First-principles data

an adlayer of atomic P on Rh(111), 1.01 nm² cell by RPBE//rev-vdW-DF2 (remark: the surface itself rearranges) => mean formation energy per adsorbate (19.9 per nm², against PH3(g) and H2(g)) -0.29 eV